[PBEsol] rhombohedral tin hafnium oxide (SnHfO3) (space group R3m): lowest optical phonon frequency at Γ (imaginary shown as negative) = 122.4 1/cm, average high-frequency dielectric constant = 5.845, mean long-wavelength refractive index = 2.418, ne − no = -0.083
[r²SCAN] rhombohedral In4Al3As2P5 (space group R3m): lowest optical phonon frequency at Γ (imaginary shown as negative) = 32.28 1/cm
[EAM (force field)] tetragonal intermetallic Au5Cu3 (space group P4/mmm): lowest optical phonon frequency at Γ (imaginary shown as negative) = 39.94 1/cm
[PBEsol] tetragonal Cs2SiCl4Br2 (space group I4/mmm): lowest optical phonon frequency at Γ (imaginary shown as negative) = 41.97 1/cm, average high-frequency dielectric constant = 3.034, mean long-wavelength refractive index = 1.742, ne − no = 0.028
[PET-MAD-S 1.6 (machine-learned potential)] KLiCdO2 (space group P3m1): lowest optical phonon frequency at Γ (imaginary shown as negative) = 101.4 1/cm, lattice thermal conductivity at room temperature, averaged over x, y and z = 3.396 W/(m K), lattice thermal conductivity perpendicular to the c axis at room temperature = 3.765 W/(m K), κL,c(300 K) = 2.659 W/(m K), orientation-averaged phonon thermal conductivity at room temperature for isotopically pure material = 3.425 W/(m K)
[PET-OMat-S (machine-learned potential)] orthorhombic yttrium aluminum boride (YAlB) (space group Cmcm): lowest optical phonon frequency at Γ (imaginary shown as negative) = 86.13 1/cm
[PBEsol] monoclinic tantalum tungsten molybdenum carbide (TaWMo2C4) (space group P2/m): lowest optical phonon frequency at Γ (imaginary shown as negative) = -110.1 1/cm
[rigid-ion Morse (force field)] monoclinic Ca2Ge3O8 (space group C2/m): lowest optical phonon frequency at Γ (imaginary shown as negative) = 102.3 1/cm
[MACE-MPA-0 (machine-learned potential)] tetragonal intermetallic Hf2Au3Cu (space group P4mm): lowest optical phonon frequency at Γ (imaginary shown as negative) = 58.14 1/cm
[PET-OMat-S (machine-learned potential)] tetragonal CuTl2PSe2 (space group I-4m2) (remark: metallic, and in good metals electrons carry most of the heat; the lattice part leaves out scattering by electrons, so may be too high): lowest optical phonon frequency at Γ (imaginary shown as negative) = 35.67 1/cm, lattice thermal conductivity at room temperature, averaged over x, y and z = 5.192 W/(m K), lattice thermal conductivity perpendicular to the c axis at room temperature = 5.706 W/(m K), orientation-averaged phonon thermal conductivity at room temperature for isotopically pure material = 5.214 W/(m K)
[SevenNet-0 (machine-learned potential)] trigonal YSc3C2Se2 (space group P3m1): lowest optical phonon frequency at Γ (imaginary shown as negative) = 79.90 1/cm
[r²SCAN] rhombohedral EuOH (space group R-3m), biaxial ε∥ = -1.5%, (0001) plane: lowest optical phonon frequency at Γ (imaginary shown as negative) = 101.8 1/cm
[PET-OMAD-S (machine-learned potential)] monoclinic Cs2TiCl4Br2 (space group C2/m), at the lattice parameters of Cs2HfCl4Br2: lowest optical phonon frequency at Γ (imaginary shown as negative) = 34.48 1/cm
[r²SCAN] monoclinic NaCd2InSe3S (space group Cm): lowest optical phonon frequency at Γ (imaginary shown as negative) = 48.07 1/cm, average high-frequency dielectric constant = 5.448, mean long-wavelength refractive index = 2.334
[PET-OMAD-S (machine-learned potential)] tetragonal indium gallium phosphide (In5Ga2P7) (space group I-4m2): lowest optical phonon frequency at Γ (imaginary shown as negative) = 43.92 1/cm
[PBEsol] γ-TaNO, +2.4% (100) biaxial strain, out-of-plane dimension fixed: lowest optical phonon frequency at Γ (imaginary shown as negative) = 53.53 1/cm, average high-frequency dielectric constant = 7.549, mean long-wavelength refractive index = 2.748
[PET-MAD-S 1.6 (machine-learned potential)] BaZnO2 (space group P3121): lowest optical phonon frequency at Γ (imaginary shown as negative) = 73.90 1/cm
[r²SCAN] TaTe4 (space group P4/mcc), -0.8% uniaxial strain along [001]: lowest optical phonon frequency at Γ (imaginary shown as negative) = 53.73 1/cm
[rSCAN] cubic LiZnSb (lithium zinc antimonide) (space group F-43m): lowest optical phonon frequency at Γ (imaginary shown as negative) = 149.3 1/cm
[PBEsol] karelianite (vanadium sesquioxide), biaxial ε∥ = -2.4%, (10-10) plane (remark: doubtful): lowest optical phonon frequency at Γ (imaginary shown as negative) = 207.8 1/cm
[r²SCAN] monoclinic calcium indium gallium telluride (Ca2In3GaTe8) (space group Pm), +3.6% (010) biaxial strain, out-of-plane dimension fixed: lowest optical phonon frequency at Γ (imaginary shown as negative) = 23.00 1/cm
[MACE-MPA-0 (machine-learned potential)] RbCu2VS4 (space group Ama2), +6.75% shear strain between [100] and [010]: lowest optical phonon frequency at Γ (imaginary shown as negative) = 37.40 1/cm
[MACE-MPA-0 (machine-learned potential)] orthorhombic niobium copper silicide (Nb2CuSi2) (space group Immm): lowest optical phonon frequency at Γ (imaginary shown as negative) = 86.96 1/cm
[HSE06] Cd2Ni3Si (space group R-3m), on the lattice of Mg2Ni3Si: lowest optical phonon frequency at Γ (imaginary shown as negative) = 121.9 1/cm